First-principles data

r2SCAN+rVV10 gives a Ta atom (in C8H24N4Ta; bonded to 4 N, and to 2 O of the surface) of the adsorbed product of the step Ta(NMe2)5 → Ta(NMe2)4* + NMe2* on clean monoclinic HfO2(-111) surface (adsorbed at an areal density of 0.76/nm²) (remark: the product may have lower forms) a d_min(Ta–N) of 1.99 Å, a length of the longest tantalum–nitrogen bond of 2.18 Å, a shortest adsorbate–surface Ta–O distance of 1.98 Å, a longest adsorbate–surface Ta–O bond of 2.17 Å and a Δz above the uppermost heavy atom of the adsorbate-free surface of 1.5 Å.

r2SCAN+rVV10 gives the band of the antisymmetric deformation of CH3 bonded to Ga (4 modes per cell) at the reacting site after the step Hf-O-H* + GaMe3 → Hf-O-GaMe2* + CH4 (earlier: HfCl4 binds at O-H and loses Cl as HCl, then H2O replaces the grafted group's Cl with OH, releasing HCl (three times)) on α-cristobalite SiO2(101) surface with 4.9 single silanol groups per nm² (1.6 nm² supercell) (remark: such values missed their lab check in r2SCAN+rVV10; the product may have lower forms) a harmonic wavenumber of the lowest mode in the band of 1437 cm^-1 and a highest harmonic normal-mode frequency within the band of 1449 cm^-1.

r2SCAN molecular dynamics predicts that the recoil ejection of Mo from the surface of uncovered Mo(100) substrate (kick along the outward normal to the outermost Mo, 9 Mo-Mo bonds to the surface, 0.79 nm² cell at 0 K) (remark: this method missed its lab check on differences between elements' cohesive energies; from the kinematics of one elastic head-on hit from behind, so not a sputtering threshold) has a binary-collision lower limit on the He ion energy needed for the threshold recoil of 42.9 eV, a binary-collision lower limit on the Ne ion energy needed for the threshold recoil of 11.5 eV, a binary-collision lower limit on the Ar ion energy needed for the threshold recoil of 7.94 eV, a binary-collision lower limit on the Kr ion energy needed for the threshold recoil of 6.62 eV, a binary-collision lower limit on the Xe ion energy needed for the threshold recoil of 6.75 eV and a lowest primary electron energy able to impart the threshold recoil of 234 keV.

TASK gives In on Si's site with added H near the interface of SiO2 on Si(001) (model 3) (3.4 Å into the Si from interface 1) (remark: one site in one model; shallow levels aren't counted) a stable charge state throughout the Si band gap of 0.00 e.

HSE06 hybrid DFT predicts that Al on Zr's site next to Sc on Zr's site in monoclinic ZrO2 (space group P21/c) (charge -1, spin 1/2, about C1 symmetry, nucleus: Zr with 7 O at 2.05 to 2.30 Å, 4.76 Å from the atom with the most spin) (remark: this charge is never the stable one; the isotropic part is numerically unsure by about 3 MHz; the isotropic part lacks core polarization) has an isotropic hyperfine parameter a for zirconium-91 of -0.26 MHz.

HSE06 hybrid DFT predicts that an O vacancy near the interface of amorphous HfO2 on amorphous Al2O3 (5.0 Å into the amorphous Al2O3 from interface 1, at a site bonded to 3 Al) (remark: one site in one model; this method missed its lab check) has an a_iso (27Al, atom with the most spin, q = +1) of 324.6 MHz.

r2SCAN meta-GGA predicts that an O atom (bonded to 1 Ga and 2 Zn; to 1 Ga and 3 Zn without the defect; 2.60 Å from the defect) at an O vacancy holding one H (charge -1; as H on metal; the missing O was bonded to 4 Zn; nearest metals Zn at 1.7 Å, Zn at 2.0 Å, Zn at 2.3 Å, Zn at 2.7 Å and Zn at 3.3 Å) in a-GaZnO (Ga:Zn = 1:2) (remark: not checked against measurements; a learned potential made the glass; it may ionize in a larger cell; metals trap two of the electrons, and in HSE06 such forms are almost never as stable as charge +1; includes a lasting rearrangement of the glass; without the cell's charged background, about 0.2 eV higher per unit of positive charge; with the core hole its sign may differ) has an initial-state ΔBE(O 1s) vs. the O mean in the defect-free film of 0.06 eV and a defect-induced initial-state shift in the O 1s binding energy of the same atom of 0.02 eV.

r2SCAN ΔSCF on r2SCAN+rVV10 geometries gives an F atom (in ClF; bonded to Cl) of reacted ClF3 (split into ClF2 (on Ru) and F (on Ru)) on Ru(0001) slab with H adatoms in threefold fcc sites at full monolayer coverage (adsorbed at an areal density of 0.99/nm²) (remark: not checked against measurements; other products may be lower) a ΔE_B(F 1s) + Φ(adsorbate-free surface), relative to the average over 3 F bonded to Cl in gaseous ClF3 of -4.94 eV, an initial-state part of the F 1s shift (relative to F bonded to Cl in gaseous ClF3, a mean over 3 such atoms, after adding the adsorbate-free surface's work function) of -1.47 eV and a final-state (screening) part of the F 1s shift (relative to F bonded to Cl in gaseous ClF3, a mean over 3 such atoms, after adding the adsorbate-free surface's work function) of -3.47 eV.

r2SCAN+rVV10 predicts that a polar Pca2_1 Hf0.5Zr0.5O2(001) slab between the (110) faces of two tungsten electrodes shorted together (8 cation planes thick, ordered alloy, bcc W strained to fit the film, abrupt single-domain model, polarization counted from cubic fluorite, with Nb in place of the metal of the electrode's first plane at its top interface, polarized away from the top interface, planes counted from the interface that the polarization points away from) (remark: not checked against measurements) has a plane-resolved DOS at E = E_F in cation plane no. 7 of 0.0080 per eV per cation and a plane-resolved DOS at E = E_F in cation plane no. 8 of 0.21 per eV per cation.

r2SCAN+rVV10 predicts that a loss peak (mostly the symmetric C-H stretch of CH3 bonded to Al; the higher in wavenumber of 2 such) in the infrared difference spectrum (after less before, reacting groups only, field normal to the surface, 20 cm-1 line width) of the step AlMe2* → AlMe* + Me* (earlier: AlMe3 monomer dissociates at its bond to Me) on bare a-InGaZnO4 (amorphous InGaZnO4) surface (1.2 nm² supercell) (remark: not checked against measurements; one small patch, and a learned potential made the glass; the product may have lower forms) has an IR int. loss (normalized per cell, height-matched single line) of 2.7 km/mol.

HSE06 hybrid DFT predicts that carbon substituted for silicon near the interface of SiO2 with the (1-100) face of 4H-SiC (2.7 Å into the amorphous SiO2 from interface 1, at a site bonded to 4 O, Fermi level at the VBM of 4H-SiC, against graphite and Si) (remark: one site in one model; not checked against measurements) has an E_f (q = 0) of 6.96 eV and an E_f (q = -2) of 13.94 eV.

r2SCAN molecular dynamics gives the recoil ejection of SiH from the surface of 4H-SiC(0001) (H-covered, one H atop each uppermost Si) (T = 0 K, supercell area 0.98 nm², one trajectory following a 13.21 eV outward normal recoil of the whole SiH species, with its Si atom 1.49 Å deeper than the topmost atom and 3 Si–C bonds to the surface) a potential energy gain after 5.9 fs of 2.01 eV, a potential energy gain after 12.59 fs of 5.74 eV, a potential energy gain after 21.03 fs of 9.34 eV, a potential energy gain after 34.53 fs of 11.04 eV, a potential energy gain after 54.03 fs of 10.90 eV and a potential energy gain after 76.53 fs of 11.05 eV.

RPBE//rev-vdW-DF2 gives cleavage of hydrogen from surface-bound Ni(CH2CHCH2), with Ni(CH2CHCH) and H both staying adsorbed, on NiAl(100) terminated by aluminum a transition-state energy relative to the adsorbed reactant of 0.93 eV.

r2SCAN+rVV10 on rev-vdW-DF2 geometries predicts that an ordered monolayer of the amine C8H19N (R-NH2 → RNH2*, R = octyl) on uncoated rutile-phase SnO2(110) (remark: not checked against measurements; sensitive to the slab's thickness; a small difference, which magnifies errors; at one density or more, not every molecule is bonded to the surface) has an incremental reaction energy per added molecule (3.11 → 4.66 nm⁻², negative if exothermic) of -0.8 eV.

r2SCAN+rVV10 gives the reaction PbI* + F* + SiI4(g) → PbI2* + SiFI3(g) at a top Pb atom (originally bonded to 7 F) on (111) face of β-PbF2 (surface unit cell of 1.35 nm²) (remark: not checked against measurements; may include a rearrangement of the surface) a ligand uptake energy (negative = exothermic) of -1.11 eV.

BEEF-vdW on rev-vdW-DF2 geometries gives an ordered monolayer of the phosphonic acid C8H19O3P (R-PO(OH)2 → RPO3H* + H*, R = octyl, H* on a surface anion) on pristine (0001) surface of hexagonal La2O3 (packing density 3.74 molecules/nm², 2 per supercell) (remark: this kind of calculation missed its lab check; such changes were mostly too negative; protons moved, so the layer isn't quite the equation's product; includes a rearrangement of the surface) a surface-dipole contribution to the work function change on coating (vacuum-level step, no band bending) of -0.68 eV.

G0W0@ωB97X-D3(BJ)//ωB97X-D3(BJ) predicts that gaseous InMe(OH)2 (name: dihydroxo(methyl)indium) has an E_B of occupied level 1 (numbered from the HOMO, degenerate levels grouped) of 10.8 eV.

PBEsol on HSE06 geometries gives an O vacancy with added H (charge +3; 2.2 Å into the amorphous HfO2 from the SiO2/HfO2 interface nearest the channel's upper face; nearest its centre are H at 0.0 Å, O at 1.0 Å and O at 1.6 Å) in a stack of La-doped HfO2/SiO2 on Si(001) (remark: atoms' shifts narrowly missed their lab check; one small model of the interface; includes a wider rearrangement of the stack; atoms move off their sites; the passivant doesn't stay bonded at the defect) an initial-state O 1s BE with the defect minus that without it, for one atom 2.6 Å from the defect center of 0.54 eV, an initial-state Hf 4f BE with the defect minus that without it, for one atom 2.7 Å from the defect center of 0.56 eV, an initial-state La 3d BE with the defect minus that without it, for one atom 2.8 Å from the defect center of 1.07 eV, an initial-state O 1s BE with the defect minus that without it, for one atom 2.8 Å from the defect center of 0.57 eV, an initial-state O 1s BE with the defect minus that without it, for one atom 2.9 Å from the defect center of 0.51 eV and an initial-state O 1s BE with the defect minus that without it, for one atom 3.1 Å from the defect center of 0.26 eV.

LAK on r2SCAN geometries gives an O atom (neighbours Ga at 1.94 Å (which has 4 O), Ga at 1.94 Å (4 O), Zn at 2.06 Å (4 O), In at 2.25 Å (5 O); 3.15 Å from the defect) at an O vacancy holding two H (charge 0; as two H on metals; the missing O was bonded to 2 In and 2 Zn; nearest metals In at 2.0 Å, Zn at 2.1 Å, Zn at 2.2 Å, In at 2.9 Å and Ga at 3.1 Å) in amorphous multicomponent oxide with In, Ga and Zn cations in a mole ratio of 1:1:4 (remark: such values missed their lab check; a learned potential made the glass) a NQCC C_Q for ¹⁷O of -2.40 MHz and a quadrupole asymmetry parameter η of 0.54.

DFT (PBEsol) predicts that Si dopant at the fcc-Cu Σ7(111) twist GB (1 solute atom per 1.16 nm²) (remark: only its sign in r2SCAN was checked against measurements) has a Δ(2γ_int) per solute atom in the Rice-Wang model, solute at its most stable site on either fracture surface (negative = embrittling) of -0.29 eV.

HISS predicts that interstitial H near the interface of amorphous SiO2 on β-Ga2O3(-201) (5.2 Å into the β-Ga2O3 from interface 2, bonded to 1 O at charge +1, bonded to 2 Ga at charge -1) (remark: one site in one model; shallow levels aren't counted; its depth differs with its charge) has a stable charge state q for E_F at valence-band maximum of β-Ga2O3 of 1 e and an equilibrium charge state for E_F at E_C of β-Ga2O3 of -1 e.

DD-PBE0 on HSE06 geometries predicts that Ge on Al's site next to Zr on Al's site in alpha-Al2O3 (space group R-3c) (charge +1, spin 1/2, about C3 symmetry) (remark: this charge is never the stable one) has a total net spin on aluminum atoms of 0.01 electrons, a total net spin on germanium atoms of 0.39 electrons, a total net spin on oxygen atoms of 0.55 electrons and a total net spin on zirconium atoms of 0.05 electrons.

ωB97M-V/SMD//B3LYP-D4 predicts that the intermediate in the aqueous cleavage of the Si-Si bond of Si(OH)3-SiH2CH3 (a cluster model of carbon-doped silicon) by water (3 further explicit waters, in pure water, associative path; at this point: adduct) has a Si-Si WBO (bond to leaving group) of 0.89, a q_IAO(central Si) of 1.50 e and a partial charge on the leaving silicon from intrinsic atomic orbital analysis of 0.53 e.

r2SCAN+rVV10//rev-vdW-DF2 predicts that SiH3N(CH3)2(a) → N(CH3)2(a) + SiH3(a) on Si-terminated Mo3Si(110) with 3.7 adsorbed PF3 per nm² (1.35 nm² surface supercell) (remark: the same calculation in rev-vdW-DF2 missed its lab check on clean surfaces' barriers; the layer rearranges into a higher form than its reference, and a lower one may exist) has a transition-state energy relative to the adsorbed reactant of 1.56 eV.